Computed values

rearranged amorphous Si3N4 with NH2 and NH, then modified by adding 0.9 HCl per nm², recoil ejection of Cl from the surface, Cl coordinated to 1 Si of the surface and sitting 0.42 Å below the top atom, one run after a 6.127 eV kick straight out along the normal, lateral cell area 1.16 nm², 0 K / r²SCAN molecular dynamics (remark: the fragment may still share charge with the slab where its flight was stopped; a learned potential made the glass) / rise of the Cl (at 10.3 fs) 0.57 Å / rise of the Cl (at 19.3 fs) 1.02 Å / rise of the Cl (at 31.3 fs) 1.54 Å / rise of the Cl (at 44.8 fs) 2.04 Å / rise of the Cl (at 59.8 fs) 2.54 Å
the gas-phase protolysis Ti(NH2)F3 + NH3 → Ti(NH2)2F2 + HF / collision-limit rate theory on PBE0-D3(BJ)//ωB97X-D3(BJ) (remark: the same calculation in ωB97M-V missed its lab check on rates; no saddle was found, and the real rate may be far lower) / log10 of an upper bound on the rate constant in cm³ molecule⁻¹ s⁻¹ (100 °C, high-pressure limit) -23.1 / log10 of an upper bound on the rate constant in cm³ molecule⁻¹ s⁻¹ (200 °C, high-pressure limit) -20.1 / log10 of an upper bound on the rate constant in cm³ molecule⁻¹ s⁻¹ (300 °C, high-pressure limit) -18.2 / log10 of an upper bound on the rate constant in cm³ molecule⁻¹ s⁻¹ (400 °C, high-pressure limit) -16.8
surface reaction SiCl2(ads) → SiCl(ads) + Cl(ads) on Co/Si-terminated CoSi(100) initially covered with 10.2 O adatoms per nm², periodic surface cell of 1.17 square nanometres / harmonic transition-state theory on rev-vdW-DF2 (remark: this method missed its lab check on clean surfaces' barriers; the saddle has no imaginary mode on a rigid slab; the surface itself rearranges; counts from the reactant's rearranged layer; may include a further rebuilding of the surface; any barrier to entering the layer is left out) / log10 of the reaction probability per collision from the gas (300 °C, if the layer doesn't block it) 0.0
aluminum antimonide (AlSb) in F-43m, cubic, iridium replacing aluminum / HSE06 (remark: spin-orbit coupling matters here, and is left out; less sure for a partly filled d or f shell) / transition level above valence band (+1/0) 0.46 eV / transition level below conduction band (+1/0) 1.30 eV / transition level above valence band (0/-1) 0.92 eV / transition level below conduction band (0/-1) 0.83 eV / transition level above valence band (-1/-2) 1.34 eV / transition level below conduction band (-1/-2) 0.41 eV
RuCp2 adsorbed on GaN(0001), with three Cl for every four top Ga atoms, coverage 0.95 per nm², intact / HSE06-D3//r²SCAN+rVV10 (remark: not checked against measurements; the gap nearly closes, so it's sensitive to the cell and method; the slab has an unscreened polarization field) / adsorption energy (negative if bound) -0.55 eV
fluorinated rutile SnO2(110), with 4.7 terminal F and 4.7 bridging F per nm², recoil ejection of F from the surface, outermost F atom with 1 F-Sn bond to the surface, recoil along the outward surface normal, 1.29 nm² cell, 0 K / r²SCAN+rVV10 on r²SCAN geometries (remark: not checked against measurements; not converged with the k-mesh) / frozen-atom removal energy (to take neutral F far away with every atom frozen) 4.43 eV
InGaZnO4 (amorphous, 6.9 surface OH per nm²), C atom (in C3H10NOSn; bonded to 3 H and Sn) of the adsorbed product of the step O-SnMe(NMe2)2* + H2O → O-SnMe(NMe2)(OH)* + HNMe2 (earlier: SnMe(NMe2)3 binds at O-H and loses NMe2 as HNMe2), 0.86 nm⁻² coverage / HSE06 ΔSCF on r²SCAN+rVV10 geometries (remark: not checked against measurements; one small patch, and a learned potential made the glass; the surface is metastable, as it has a lower form; the product may have lower forms) / core-level C 1s binding-energy shift (relative to C bonded to 3 H and Sn in gaseous SnMe(NMe2)3) -0.17 eV
an O vacancy with added N near the interface of amorphous HfO2 on amorphous InGa3Zn2O8, 2.0 Å into the amorphous HfO2 from interface 1 / HSE06 (remark: one site in one model; the defect moves or rebonds away from this site) / net spin moment (charge state +5) 0.00 μB / length of the N atom's shortest bond, to O (charge state +5) 1.221 Å / intrinsic atomic orbital (IAO) charge of the N atom (charge state +5) 0.35 e
the reaction Co(iPr-amd)2* → Co(CH3CH(CH3)NC(CH2)NCH(CH3)CH3)(iPr-amd)* + H* on Co/Si-terminated CoSi2(110), iPr-amd: N,N'-diisopropylacetamidinate / harmonic transition-state theory on r²SCAN+rVV10//rev-vdW-DF2 (remark: the same calculation in rev-vdW-DF2 missed its lab check on barriers; may be bound too weakly, as this method favours another spin; the barrier may be far too high, as the path may not begin at the reactant's lowest pose) / log10 of the forward rate constant in s⁻¹ (200 °C) 11.0 / log10 of the forward rate constant in s⁻¹ (300 °C) 11.1 / log10 of the forward rate constant in s⁻¹ (400 °C) 11.2 / log10 of the backward rate constant in s⁻¹ (300 °C, per site at unit coverages) 7.1 / log10 of the reaction probability per collision from the gas (300 °C) 0.0
clean NiAl(110) surface, ordered monolayer of the phosphonic acid C4H11O3P (R-PO(OH)2 → RPO3H* + ½ H2, R = butyl) / rev-vdW-DF2 (remark: not checked against measurements; a small difference, which magnifies errors) / reaction energy per added molecule (on going from 3.46 to 4.33 per nm², negative if favourable) -2.9 eV
amorphous In-Ga-Zn-O (In:Ga:Zn = 1:1:4), Zn atom (bonded to 4 O; 3.37 Å from the defect) at an O vacancy with one H 2.1 Å away (charge -1; as H on metal; the missing O was bonded to 1 Ga and 2 Zn; the metals nearest to the vacant site are Ga at 1.5 Å, Zn at 1.6 Å, Zn at 1.9 Å, Ga at 3.3 Å and Zn at 3.4 Å) / HSE06 on r²SCAN geometries (remark: such values missed their lab check; a learned potential made the glass; it may ionize in a larger cell; metals trap two of the electrons, and in HSE06 such forms are almost never as stable as charge +1) / quadrupole coupling C_Q of ⁶⁷Zn 26.0 MHz
single Cu adatom on a monolayer of Cu adopting the in-plane lattice of Pt(111) / transition-state theory on PBEsol with r²SCAN+rVV10's prefactor (remark: not checked against measurements; the added element's arrangement is assumed; the prefactor is assumed, and may be tenfold off) / rate per path of exchange with a surface atom (25 °C) 2.3e+07 s⁻¹ / rate per path of exchange with a surface atom (100 °C) 2.4e+08 s⁻¹ / rate per path of exchange with a surface atom (250 °C) 3.4e+09 s⁻¹ / rate per path of exchange with a surface atom (400 °C) 1.5e+10 s⁻¹